DFT results

Hf4MnZn3 (P4/mmm)
functional: DFT (r2SCAN)
magnetization M: 0.00 μB/atom

Nb3Pt (Fm-3m)
functional: DFT (r2SCAN)
magnetization M: 0.00 μB/atom

Ti2MoIn (P4/mmm)
functional: DFT (r2SCAN)
magnetization M: 0.00 μB/atom

TiCuSi (Pnma)
functional: DFT (r2SCAN)
magnetization M: 0.00 μB/atom

In3GaSb4 (P-43m)
functional: hybrid DFT (HSE06)
magnetization M: 0.00 μB/atom

Fe5Cr(PO4)6 (P1)
functional: r2SCAN+U
magnetization M: 0.00 μB/atom

Mg2Pt2Ga (P-3m1)
functional: DFT (r2SCAN)
magnetization M: 0.00 μB/atom

Zr3S (Cmcm)
functional: r2SCAN+rVV10
magnetization M: 0.00 μB/atom

Ho2CoGa8 (P4/mmm)
functional: DFT (r2SCAN)
remark: 4f moments left out
magnetization M: 0.00 μB/atom

HfTi5N5 (C2/m)
functional: DFT (LDA)
magnetization M: 0.00 μB/atom

La2O2Se (P-3m1)
functional: r2SCAN+D4
magnetization M: 0.00 μB/atom

wurtz-stannite Cu2MgSiS4
functional: HSE06+D3
magnetization M: 0.00 μB/atom

LuAuAl (P-62m)
functional: DFT (r2SCAN)
magnetization M: 0.00 μB/atom

stoiberite (Cu5V2O10)
functional: r2SCAN+U
magnetization M: 0.00 μB/atom

Co3Ga2Ge2 (Immm)
functional: r2SCAN+rVV10
magnetization M: 0.20 μB/atom

Ti4TaN4 (I4/m)
functional: DFT (PBEsol)
magnetization M: 0.00 μB/atom